r²SCAN run on SmRhBi in Pnma finished: mean interband ε2 from 800 to 2500 nm = 18
r²SCAN run on HfNi9Si2 in P4/mmm finished: mean interband ε2 from 800 to 2500 nm = 46